Task: estimate the r²SCAN result for an O atom (bonded to 1 In, 1 Ga and 1 Zn; 3.48 Å from the defect) at an O vacancy holding one H (charge -1; as H on metal; the missing O was bonded to 2 In and 1 Zn; nearest metals Zn at 1.4 Å, Ga at 1.5 Å, In at 2.4 Å, Zn at 2.9 Å and Zn at 3.5 Å) in amorphous InGaZnO4 (cooled at 3 K/ps) (remark: not checked against measurements; a learned potential made the glass; metals trap two of the electrons, and in HSE06 such forms are almost never as stable as charge +1; without the cell's charged background, about 0.2 eV higher per unit of positive charge; with the core hole its sign may differ).
Answer: initial-state O 1s binding-energy shift (relative to its element's mean in the defect-free film) 0.48 eV and initial-state O 1s binding-energy shift (relative to the same atom without the defect) 0.18 eV